Simulation summary

a-SiO2 (4.1 OH/nm²), bis(ethylcyclopentadienyl)ruthenium adsorbed on a full inhibitor layer of hexamethyldisilazane (bound by SiMe3(NHSiMe3) + H* → SiC3H9* + SiC3H11N; 2.8 per nm²), cell footprint 1.45 nm² / transition-state theory on r2SCAN+rVV10 (remark: not checked against measurements; one patch of a glass that a learned potential made; the slab has a lower form; with estimated vibrations) / log10 of the rate constant of molecular desorption in s⁻¹ (150 °C): 12.3
amorphous In-Ga-Zn oxide (In:Ga:Zn = 1:1:4), O atom (bonded to 2 Ga and 1 Zn; to 2 Ga and 2 Zn without the defect; 3.34 Å from the defect) at an O vacancy holding one H (charge -1; as H on metal; the missing O was bonded to 1 In and 2 Zn; nearest metals Zn at 1.9 Å, Zn at 1.9 Å, In at 2.5 Å, Zn at 3.0 Å and Ga at 3.1 Å) / HSE06 on r2SCAN geometries (remark: such values missed their lab check; a learned potential made the glass; metals trap two of the electrons, and in HSE06 such forms are almost never as stable as charge +1; includes a lasting rearrangement of the glass) / quadrupole coupling C_Q of ¹⁷O: 5.51 MHz
amorphous HfO2 with 6.7 OH per nm², reaction O-H* + Hf(MeCp)2Me2 → O-Hf(MeCp)Me2* + MeCpH (Hf(MeCp)2Me2 = dimethylbis(methylcyclopentadienyl)hafnium) at a full inhibitor layer of aniline (bound by aniline + OH* → C6H6N* + H2O; 4.2 per nm²), less one molecule per cell,, 1.19 nm² cell / rev-vdW-DF2//r2SCAN+rVV10 (remark: not checked against measurements; a surface atom is drawn up, over an unknown barrier; an unconfirmed saddle; one patch of a glass that a learned potential made) / transition-state energy (relative to the separated reactants): 2.23 eV / activation barrier (from the adsorbed state): 2.95 eV / shift of the transition-state energy by the inhibitor (inhibited less uninhibited surface, each at its best site): 2.10 eV
TS1 structure for attack of HF on Si(NH2)3-NHSi(CH3)3 (a molecular model of SiCN) leading to Si–N cleavage in water, 3 further explicit waters, etchant at 1 mol/L, associative path; at this point: Si-F forms / ωB97M-V/SMD//B3LYP-D4 / Si-N Wiberg bond order (bond to the leaving group): 0.77 / intrinsic atomic orbital charge on the central Si: 1.74 e / intrinsic atomic orbital charge on the leaving N: -1.18 e / Si-F Wiberg bond order (forming bond): 0.19
gaseous RuF3, name: ruthenium trifluoride / ωB97X-D3(BJ) / shortest Ru-F distance (center to ligand): 1.843 Å / longest Ru-F distance (center to ligand): 1.856 Å / smallest F-Ru-F angle: 99 degrees / largest F-Ru-F angle: 162 degrees
reaction [Zn(H2O)6]²⁺ + C4H4O6²⁻ ⇌ [Zn(C4H4O6)(H2O)5] + H2O in aqueous solution, ligand, in any protonation state: L-tartrate / r2SCAN-D4/SMD//B3LYP-D4 with no outer waters (remark: the same calculation in ωB97M-V/SMD missed its lab check; the method's mean absolute error on like measurements is 8.8 log units) / log10 of the binding constant at 25 °C: 9.6
dipolar dissociation (DD) channel e⁻ + SeO2(OH) → [OH]⁻ + [SeO2]⁺ + e⁻ (gas phase) / r2SCAN-D4//ωB97X-D3(BJ) (remark: not checked against measurements) / thermochemical threshold energy at 0 K: 11.07 eV
dissociation of aqueous [HfF(OH)3(H2O)2] into H⁺ and [HfF(OH)4(H2O)]⁻ / LC-ωPBE-D3(BJ)/SMD//B3LYP-D4 with no outer waters and a literature proton hydration energy (remark: the same calculation in ωB97M-V/SMD missed its lab check; the method's mean absolute error on like measurements is 4.1 log units) / pKa at 25 °C: 9.5
(111)-oriented copper with a clean surface, etch step CH3F(g) → CH3 (on 3 Cu) + F (on 3 Cu) (CH3F breaking its C-F bond), simulation cell with a 0.88 nm² cross-section parallel to the surface / rev-vdW-DF2//r2SCAN+rVV10 (remark: not checked against measurements) / activation barrier (from the adsorbed state): 1.33 eV / transition-state energy (relative to the separated reactants): 1.17 eV / reverse barrier: 1.58 eV / overall barrier (largest rise from any state to a later one): 1.33 eV
diamond cubic Si, aluminum-iron pair (Al_Si–Fe_i), charge +1, spin 2, about Cs symmetry, nucleus: Si with 4 Si at 2.36 to 2.41 Å and 1 Fe at 2.73 Å, 2.73 Å from the atom with the most spin / PBEsol on HSE06 geometries / net spin on the atom (in its Voronoi cell): 0.034 electrons
H2O2 on unpassivated, bare Rh(111), coverage 1.01 per nm², reacted: split into O (on Rh) and OH2 (on Rh), 1 O-O and 1 O-H bonds opened and 1 O-H bond formed / vdW-DF2 (remark: the same calculation in r2SCAN+rVV10 missed its lab check; other products may be lower) / reactive adsorption energy from the gas (negative if exothermic): -3.40 eV
a-Al2O3 (7.2 OH/nm²), reaction Mo(CO)6 → Mo(CO)5* + CO at a full inhibitor layer of butanoic acid (bound by nPrCOOH + OH* → C4H7O2* + H2O; 4.5 per nm²), less one molecule per cell,, cell footprint 1.11 nm² / r2SCAN+rVV10 (remark: not checked against measurements; an unconfirmed saddle; one patch of a glass that a learned potential made; the reference layer relaxed to a lower form; the slab has a lower form) / transition-state energy (relative to the separated reactants): 1.08 eV / activation barrier (from the adsorbed state): 1.98 eV
Ta–Tl pair (neutral atoms, isolated), lowest electronic state found, head-on collision, vs. center-of-mass energy / scalar-relativistic CCSD(T) (remark: not checked against measurements) / distance of closest approach (at 300 eV): 1.023 Å
amorphous Si3N4 surface with 4.3 NH2 nm⁻² and 4.3 NH nm⁻², reaction N-H* + TiCl4 → N-TiCl3* + HCl at a full inhibitor layer of acetic acid (bound by AcOH + NH2* → C2H3O2* + NH3; 4.3 per nm²), less one molecule per cell,, cell footprint 1.16 nm² / optB88-vdW//r2SCAN+rVV10 (remark: not checked against measurements; its edge-sharing tetrahedra may be unusually reactive; one patch of a glass that a learned potential made; the slab has a lower form) / transition-state energy (relative to the separated reactants): -0.13 eV / activation barrier (from the adsorbed state): 1.27 eV / reaction energy (from the separated reactants to the adsorbed products): -0.39 eV / reaction energy (from the separated reactants to the separated products): -0.37 eV
surface step TaH(CH3)3Cl* + H* ⟶ Ta(CH3)3Cl* + H2* on Al3Ta(110) terminated by Al / harmonic transition-state theory on r2SCAN+rVV10//rev-vdW-DF2 (remark: the same calculation in rev-vdW-DF2 missed its lab check on barriers; the saddle is only one stage's, and another may be higher; DFT didn't follow the whole path) / log10 of the forward rate constant in s⁻¹ (200 °C, per site at unit coverages): 2.4 / log10 of the forward rate constant in s⁻¹ (300 °C, per site at unit coverages): 4.3 / log10 of the forward rate constant in s⁻¹ (400 °C, per site at unit coverages): 5.6 / log10 of the backward rate constant in s⁻¹ (300 °C, per site at unit coverages): 1.3
product complex (PC) for the ligand exchange MoCl5(g) + Zn(C2H5)2(g) → Mo(C2H5)Cl4(g) + Zn(C2H5)Cl(g), spin multiplicity 2 / ωB97X-D3(BJ) / entropy at 298 K and 1 bar relative to the separated reactants: -198.3 J/(mol K) / Mo-C distance (additional bond between the two reactants): 2.45 Å / Mo-C Mayer bond order (additional bond between the two reactants): 0.28 / Mo-H distance (additional bond between the two reactants): 1.98 Å / Mo-H Mayer bond order (additional bond between the two reactants): 0.25 / Cl-Zn distance (shorter additional bond between the two reactants): 2.39 Å